Within PET-OMat-S (machine-learned potential), a (11-20)-oriented Ni5Cu surface (space group P-6m2) (7.4 Å thick film) is found to have a specific surface energy of 2.3 J m-2. Within DFT-r2SCAN, a (010)-oriented InBiS2 surface (space group C2/m) (9.3 Å thick film) is found to have a specific surface energy of 0.4 J m-2. Within DFT-r2SCAN, a neutral Ag_{i} center in Au12Ag3Cu (space group P4/mmm) (32-atom simulation cell) is found to have a maximum displacement of a host atom from its unrelaxed position of 1.514 Å. A neutral V_{Al} center (site 2 of 4) in Ga4Al4N7P (space group Cm) (32-atom simulation cell) was studied in DFT-HSE06 (remark: doubtful: a label or description may not fit the structure that was computed), where its calculated max. energy gap near E_F equals 0.338 eV, its calculated highest occupied to lowest unoccupied eigenvalue gap equals 0.000 eV, its total magnetization of the cell equals 0.111 μ_B and its max. atomic spin moment m_s equals 0.291 μ_B. A Ga_{Al} center (next to 8 Al, 2 Cu and 2 Ti) in TiAgCuAl9 (space group P4mm) (substituted fraction x = 1/36) was studied in TM, where its DOS within ~0.4 eV of E_F equals 0.409 states/eV per atom. Within rMS-RPBEl, a (010)-oriented RhPd5 surface (space group Cmmm) (11.6 Å thick film) (remark: doubtful: it includes the strain energy of another functional's geometry) is found to have a specific surface energy of 1.6 J m-2. SrCa2Ag9 (space group C2/m) was studied in optB88-vdW, where its DOS within ~0.4 eV of E_F equals 0.419 states/eV per atom. Within r2SCAN+D3(BJ), a neutral Ca-on-Mg antisite in CaMg2Cu2 (space group I4/mmm) (25-atom cell, from the pure elements) is found to have a defect formation energy of 0.5 eV.